Computed values

| formula | space group | case | method | remark | result |
|---|---|---|---|---|---|
| CuAl (110) | P4/mmm, #123 | 15.8-Å-thick slab | EAM (force field) | - | surface energy γ 1.43 J/m² |
| α-CaAlF5 | C2/c | neutral O interstitial, 28-atom cell, from the pure elements | DFT (PBEsol) | doubtful: it includes the strain energy of another functional's geometry | defect formation enthalpy ΔHf 2.59 eV |